With r2SCAN with spin–orbit coupling + Boltzmann transport with a constant mean free path, we obtain for B2 LuMg (r2SCAN structure) (remark: the same calculation in r2SCAN missed its lab check; the mean Hall coefficient's sign depends on the scattering that is assumed) an ordinary weak-field Hall coefficient at 295 K (negative if electron-like) of 0.088 ×10⁻¹⁰ m³/C.
Calculations on L12 LaPd3 (Pm-3m) (r2SCAN structure) with HSE06 hybrid DFT yield a product ρλ of resistivity and mean free path (constant mean free path) of 19.0 ×10⁻¹⁶ Ω m².
With r2SCAN+rVV10, we obtain for the reaction H2 → H* + H* (on the surface's metal atoms) on W(110) surface covered by half a monolayer of oxygen on triply coordinated sites in a (2×1) pattern (1.13 nm² cell) (remark: not checked against measurements) a reaction energy (from the separated reactants to the adsorbed products) of -1.10 eV.
With optB88-vdW//rev-vdW-DF2, we obtain for the reaction Mo((CH3)3CN)2(N(CH3)2)2(g) + Si2Cl6(g) + 4 H2(g) → MoSi2(s) + 2 CH3C(CH2)CH3(g) + 2 CH3NCH2(g) + 6 HCl(g) + 2 NH3(g) (remark: this method missed its lab check, putting depositions too far uphill) an electronic reaction energy of 6.05 eV, a reaction free energy with each gas at 1 bar (200 °C) of 1.34 eV, a reaction free energy with each gas at 1 bar (300 °C) of 0.40 eV and a reaction free energy with each gas at 1 bar (400 °C) of -0.54 eV.
Calculations on gaseous Ti(C5H4tBu)2Cl2 (from the crystal with space group P21, 2 formula units per primitive cell) with r2SCAN on an unrelaxed geometry taken from a crystal yield an energy of the S = 1 state relative to the S = 0 state of 215 kJ/mol.
With HISS, we obtain for interstitial O in amorphous InGaZnO4 (cooled at 270 K/ps) (at a site where it rests at charge 0 as a peroxide ion, with O bonded to Ga at 1.84 Å, Zn at 2.01 Å, and O bonded to In at 2.13 Å) (remark: a learned potential made the glass; not checked against measurements, and a related check on crystals missed; one site in one model) a transition level below conduction band (0/-2) of 1.42 eV and a transition level above valence band (0/-2) of 1.77 eV.
With harmonic transition-state theory on r2SCAN+rVV10//rev-vdW-DF2, we obtain for the surface reaction C2H5(ads) + O(ads) → CH3CH(ads) + OH(ads) on Pt(111) (remark: the same calculation in rev-vdW-DF2 missed its lab check on barriers) a log10 of the forward rate constant in s⁻¹ (200 °C, per site at unit coverages) of -1.0, a log10 of the forward rate constant in s⁻¹ (300 °C, per site at unit coverages) of 1.4, a log10 of the forward rate constant in s⁻¹ (400 °C, per site at unit coverages) of 3.1 and a log10 of the backward rate constant in s⁻¹ (300 °C, per site at unit coverages) of 1.8.
Calculations on substitutional Ti at a lattice site 0.7 Å below the stepped Mo(321) surface with rev-vdW-DF2 yield a height of Ti above the clean surface's top atoms of -0.64 Å, a displacement of Ti from the lattice site of 0.10 Å, a distance from Ti to the nearest Mo of 2.69 Å, a Bader charge of Ti of 0.95 e and a largest displacement of a host atom of 0.05 Å.
Calculations on the asymmetric 46.4° grain boundary (12 -11 5)/(16 -3 -5) (Σ29) in fcc Cu with DFT (PBEsol) (remark: not checked against measurements) yield a grain boundary energy of 0.95 J/m².
Calculations on Ga(iPr)3 adsorbed on α-cristobalite SiO2(101) with 4.9 single silanols per nm² (coverage 0.61 per nm², intact) with r2SCAN+rVV10 yield a deformation energy of the surface of 0.14 eV, a deformation energy of the adsorbate of 0.10 eV, an interaction energy of the deformed adsorbate and surface of -1.31 eV and a nonlocal dispersion term of the adsorption energy of -0.49 eV.
Calculations on wurtzite AlN doped with 50% Sc on the cation sites ((0001) film at +1% biaxial strain, one quasi-random Al24Sc24N48 cell, uniform polarization reversal through the layered hexagonal structure) with HSE06 on r2SCAN+rVV10 geometries (remark: not checked against measurements) yield a switching barrier of 40.9 meV per formula unit.
With DFT (PBEsol), we obtain for monolayer MoSe2 with an adsorbed W_4 cluster (lowest form found, unreacted with the surface) (remark: the same calculation in r2SCAN+rVV10 missed its lab check; rests on an intact structure that is metastable against reacting with the surface) a binding energy per atom against isolated adatoms (positive if bound) of 3.38 eV, an energy to detach one atom as an isolated adatom of 5.46 eV, an energy per atom relative to the bulk metal of 3.82 eV, a binding energy per atom against free atoms (positive if bound) of 5.33 eV and an energy to split into adsorbed clusters of 2 and 2 atoms of 6.56 eV.
Calculations on the aqueous species MoO3F2(H2O)²⁻ (distorted octahedral, singlet) with ωB97M-V/SMD//B3LYP-D4 with no outer waters yield a Wiberg bond order from Mo to F of 0.36, a lowest Wiberg bond order from Mo to oxo of 1.45, a highest Wiberg bond order from Mo to oxo of 1.50 and a Wiberg bond order from Mo to water of 0.12.
Calculations on the reaction Si-CH3 + HCl → Si-Cl + CH4 of one molecule with one Si-CH3 bond in hydrogenated amorphous silicon carbide (a-SiC:H, 42 at.% H, Si40C44H60 cell) (at one 1.87 Å bond picked for a low transition state, with the attacked Si bonded to 1 H and 3 C, and the leaving C to 3 H and 1 Si at angles of 107°, 112° and 114° to the bond) with rev-vdW-DF2 on r2SCAN+rVV10 geometries (remark: the same calculation in r2SCAN+rVV10 missed its lab check on reaction energies; the glass is a bond-switching model) yield a reaction energy (from the free gas and the empty glass, with the by-product removed to the gas, negative if favourable) of -1.17 eV.
With harmonic transition-state theory on RPBE//rev-vdW-DF2, we obtain for the surface step cyclo[CH(SiH2)CHCHCHCH]* → (Cp)* + SiH2* on the Si-terminated C54-TiSi2(111) surface (remark: the surface itself rearranges) a log10 of the backward rate constant in s⁻¹ (300 °C, per site at unit coverages) of 6.2.
Calculations on rutile TiO2 with 1 Mg for Ti and 1 O vacancy in 8 formula units (lowest arrangement found, (001) film at 0% biaxial strain, space group Cm, the ideal rutile cell's axes a ≤ b, single domain at 0 K and fixed strain) with DFT-LDA (remark: the same calculation in r2SCAN+rVV10 missed its lab check; the cell is polar, so this may be a frozen ferroelectric's response; r2SCAN+rVV10 missed a lab check of how strain shifts anatase's soft mode; undoped rutile TiO2 comes out much too soft) yield a polarization induced by 1 MV/cm (normal to the film, in the softer sense) of 7.24 μC/cm² and an energy density stored at 1 MV/cm (normal to the film, in the softer sense) of 3.54 J/cm³.
Calculations on isolated Y atom on a suspended pristine 1T-PtSe2 monolayer with r2SCAN+rVV10 (remark: not checked against measurements; may not be converged) yield a barrier to pass through the sheet from its deepest site of 2.35 eV.
Calculations on Co(iPr-amd)2 adsorbed on Co(0001) (iPr-amd: N,N'-diisopropylacetamidinate) with detailed balance with unit sticking on optB88-vdW//rev-vdW-DF2 (remark: the same calculation in rev-vdW-DF2 missed its lab check on binding energies) yield a log10 of the desorption rate constant in s⁻¹ (200 °C) of -12.9, a log10 of the desorption rate constant in s⁻¹ (300 °C) of -6.9 and a log10 of the desorption rate constant in s⁻¹ (400 °C) of -2.7.
Calculations on the elementary step CCC* → C2* + C* on RhAl(110) with mixed Al/Rh termination with RPBE//rev-vdW-DF2 yield an activation barrier from the adsorbed reactant of 1.36 eV.
Calculations on the gas-phase ion-pair formation e⁻ + Co(NO) → Co⁺ + NO⁻ + e⁻ with PBE0-D3(BJ)//ωB97X-D3(BJ) (remark: not checked against measurements; a ground state's spin is unsure; lacks the spin-orbit correction) yield a thermochemical threshold energy at 0 K of 8.78 eV.
Calculations on MoCl5 adsorbed on a full inhibitor layer of HCOOH (bound by HCOOH + OH* → CHO2* + H2O; 4.5 per nm²), less one molecule per cell, on OH-terminated amorphous Al2O3 (7.2 OH nm⁻²) (1.11 nm² cell) with HSE06-D3(BJ)//r2SCAN+rVV10 (remark: not checked against measurements; one patch of a glass that a learned potential made; the slab has a lower form) yield a molecular adsorption energy (negative if bound) of -1.59 eV.
Calculations on the surface reaction H2(ads) + F(ads) → HF(ads) + H(ads) on Ir(111) bearing 7.8 preadsorbed F per nm² (1.03 nm² cell) with r2SCAN+rVV10//rev-vdW-DF2 (remark: the same calculation in rev-vdW-DF2 missed its lab check on clean surfaces' barriers; it binds differently on the clean surface; the clean surface's value is doubtful) yield an energy of the transition state less that on the clean surface, both relative to the gas of -0.60 eV.
Calculations on a slab model of the orthorhombic Pca21 ZrO2 (011) surface (free-standing, 8 cation layers) (polar axis c, at +1.5% biaxial strain, with 1 × (OH⁻ added on the positive face and H⁺ added on the negative face) per 39 Å² cell) with HSE06 on r2SCAN+rVV10 geometries (remark: not checked against measurements) yield a surface energy (mean of both faces, relative to the equally strained crystal and free H2O at 0 K) of 1.06 J/m², an energy relative to the bulk monoclinic (P21/c) phase without strain and free H2O at 0 K of 404.1 meV per cation and an energy of the equally strained crystal that it was cut from relative to the bulk monoclinic (P21/c) phase without strain of 80.8 meV per cation.
With r2SCAN+rVV10, we obtain for wurtzite AlN with Mg on 8.33% of the cation sites and Zr on 8.33% of the cation sites ((0001) film at +3% biaxial strain, one quasi-random Al40Mg4Zr4N48 cell) a mean Born effective charge of Al (perpendicular to c) of 2.58 e, a mean Born effective charge of Al (along c) of 2.79 e, a mean Born effective charge of Mg (perpendicular to c) of 1.83 e, a mean Born effective charge of Mg (along c) of 2.11 e, a mean Born effective charge of Zr (perpendicular to c) of 3.76 e and a mean Born effective charge of Zr (along c) of 4.36 e.